{"compound": "H interstitial near the interface of SiO2 on both c-plane faces of 4H-SiC (model no. 3)", "system": "3.1 Å into the amorphous SiO2 from interface 1, the Si face, (0001), of 4H-SiC against SiO2, bonded to 1 O at charge +1, bonded to 1 Si at charge -1", "method": "r2SCAN", "remark": "one site in one model; a metastable level in HSE06; its rebonding leaves an atom further out short of a bond; the defect moves or rebonds away from this site; the same calculation in HSE06 missed its lab check", "(0/-1) charge transition level above the VBM of 4H-SiC [eV]": 1.33}